Computed values

La5SnGe2 in Fmmm, neutral La vacancy (14-fold site), 32-atom cell, from the pure elements
functional: HSE06
remark: doubtful: it includes the strain energy of another functional's geometry
formation energy: 1.2 eV

In3Se2 in R-3m, Se_In^0 (next to 3 In and 3 Se), 35-atom simulation cell, In-rich chemical potentials
functional: PET-MAD-S 1.6 (machine-learned potential)
formation energy: 1.3 eV